{"compound": "Mg4Ir2GeSi", "space_group": "P-6m2", "system": "Sb substitutional on Ge, 1-in-4 replacement", "method": "MS-B86bl", "DOS near EF (about ±0.4 eV) [states/eV per atom]": 0.234}
{"compound": "TlSe-type InGaTe2", "space_group": "I4/mcm", "system": "Re substitutional on Ga, 1-in-8 replacement", "method": "hybrid DFT (HSE06)", "remark": "doubtful: it includes the strain energy of another functional's geometry", "substitutional energy [eV]": 3.74}
{"compound": "intermetallic AgCu5", "space_group": "Amm2", "method": "DFT (r2SCAN)", "volume [Å³/atom]": 12.5}
{"compound": "ScAuAl", "space_group": "P-62c", "system": "Pd substituting for Au (next to 6 Al and 3 Sc), 1 in 12", "method": "hybrid DFT (HSE06)", "remark": "doubtful: the cells may differ in a second way, such as a distortion that only some of them made, so their differences needn't come from the stated change", "DOS near EF (about ±0.4 eV) [states/eV per atom]": 0.214}